Calculated properties

compound	space group	system	functional	remark	result
CaFe2Si2	I4/mmm	-	DFT (r2SCAN)	-	energy of formation -0.35 eV per atom
Ba₃OSb	Pm-3m, no. 221	-	r2SCAN+rVV10	-	net moment 0.00 μB per atom
La3CuGeSe7	P63	(10-10) surface, another cut	DFT (r2SCAN)	-	surface energy 0.63 J/m²
GaSb, doped with 10^20.1 cm⁻³ Be, grown at 700 °C with anion share 1	-	-	our DFT code (r2SCAN)	in holes, at the solubility limit	log10 of the doping limit per cm³ 20.65
CdLaNi₄	P6₃mc, no. 186	-	DFT (r2SCAN)	-	volume 15.2 Å³ per atom
Pt5In3	Immm	-	DFT (r2SCAN)	-	volume 18.4 Å³ per atom
Al4Hf3S12	C2/m	(001) surface	r2SCAN+rVV10	-	ionization potential 6.91 eV
H–Si–O–Si–OCH3 dimers	-	-	VASP (PBE, half hole)	-	Si 2p shift of the right atom 1.62 eV
Li2ZnCl4	Fd-3m	-	TASK	-	calculated excess of the least direct gap over the band gap in TASK 0.00 eV
As₄S₄Se₂Ti₃(0001) slab	P-3m1, no. 164	-	DFT (r2SCAN)	-	work function 5.80 eV
KP₃Zn₄	R-3m, no. 166	-	DFT (r2SCAN)	-	net moment 0.00 μB per atom
příbramite (CuSbSe2)	Pnma	-	DFT (r2SCAN)	-	net moment 0.00 μB per atom
Sn defect in Al₃₆Ga₁₀B₂N₄₈ (+1% strain)	-	-	HSE (32% exact exchange)	-	energy over the unstrained binaries 75 meV per cation
schafarzikite-type zinc antimonite	-	-	the study of doping limits (r2SCAN, against HSE06's band edges)	-	p-type doping limit above the valence-band top 1.42 eV; n-type doping limit below the conduction-band bottom 0.37 eV
Li2BaCaH6	I-42m	-	DFT (r2SCAN)	-	energy above competing phases 40 meV/atom
N₄Si₂Zr	P-3m1, no. 164	-	hybrid DFT (HSE06)	-	calculated least direct gap 2.30 eV
Hg₃Zr(100) slab	Pm-3m, no. 221	-	DFT (PBE)	-	surface energy 0.83 J/m²
diamond C(111) (θ_F = ⅔ ML, θ_H = ⅓ ML) under an applied strain of −2%	-	-	hybrid DFT (HSE06)	-	ionisation potential 7.18 eV; electron affinity 1.85 eV
B₂CPt₂Sc	I4/mmm, no. 139	-	DFT (r2SCAN)	-	volume 12.4 Å³ per atom
HfNF	Fdd2	-	hybrid DFT (HSE06)	-	calculated least direct gap 4.53 eV
rubidium metaborate	R-3c, no. 167	-	DFT (r2SCAN)	-	hole self-trapping energy 0.78 eV; depth of the self-trapped hole's level 1.93 eV
silicon alloyed with 18% germanium and grown at 800 °C with 10^19.35 gallium atoms per cubic centimeter	-	-	HSE (25% exact exchange in Si, 33% in Ge) defect energies with mass action	-	log10 of the holes per cm³ 19.35; log10 of the solubility per cm³ 19.58; supersaturation -0.100 eV
GeNiSr(100) slab	Pnma, no. 62	spin polarization neglected	DFT (r2SCAN)	-	work function 3.03 eV
HfO₄Te	Pca2₁, no. 29	-	r2SCAN+rVV10	-	density 8.32 g/cm³; energy above competing phases 51 meV/atom; cohesive energy 5.89 eV/atom